HfZrSiGeO8 (P2) / LDA (remark: doubtful) / directionally averaged hole effective mass (harmonic mean): 7.779 m₀
cadmium chloride (R-3m), two-dimensional crystal, 1-layer slab / r2SCAN+D3(BJ) (remark: doubtful) / directionally averaged hole effective mass (harmonic mean): 1.109 m₀
NaLiCr2F8 (Immm) / GGA-PBEsol (remark: doubtful) / directionally averaged hole effective mass (harmonic mean): 6.115 m₀
orthorhombic germanium monosulfide, two-dimensional crystal, 2 layers thick / rev-vdW-DF2 / directionally averaged hole effective mass (harmonic mean): 1.380 m₀
Nowotny–Juza lithium zinc arsenide / GGA-PBE / directionally averaged hole effective mass (harmonic mean): 0.102 m₀
BaCINS (P2_1/m) / GLLB-SC / directionally averaged hole effective mass (harmonic mean): 0.962 m₀
As3N5 (Imm2) / optB88-vdW / directionally averaged hole effective mass (harmonic mean): 1.468 m₀
Br4Cd2F2Zn (I4/mmm) / GGA-PBEsol (remark: doubtful) / directionally averaged hole effective mass (harmonic mean): 0.583 m₀
GeHf2N2O3 (Cmc2_1) / GGA-PBE (remark: doubtful) / directionally averaged hole effective mass (harmonic mean): 2.315 m₀
Cr2NbO8Ta (Imm2) / GGA-PBEsol / directionally averaged hole effective mass (harmonic mean): 1.725 m₀ / highest spin magnetic moment among all atomic sites: 2.292 μB / enthalpy of mixing ΔH_mix from the I41md end members CrTaO4 and CrNbO4: 0.197 meV/atom
Cd6Te4SSe (Cm) / GGA-PBEsol / directionally averaged hole effective mass (harmonic mean): 0.159 m₀ / enthalpy of mixing ΔH_mix from the Cm end members Cd6S5Se and Cd6Te5Se: 10.82 meV/atom
yttrium niobate (P2/c) / SCAN / directionally averaged hole effective mass (harmonic mean): 1.779 m₀
O6SnTi2 (C222) / GGA-PBE (remark: doubtful) / directionally averaged hole effective mass (harmonic mean): 2.795 m₀
sodium bismuth sulfide (I4_1/amd) / GGA-PBE / directionally averaged hole effective mass (harmonic mean): 0.155 m₀
AlAsInP (Cm) / r²SCAN / directionally averaged hole effective mass (harmonic mean): 0.291 m₀ / enthalpy of mixing ΔH_mix from the Cm end members InAlAs2 and InAlP2: 3.457 meV/atom
O8ScTa2Y (P2) / GGA-PBE (remark: doubtful) / directionally averaged hole effective mass (harmonic mean): 2.778 m₀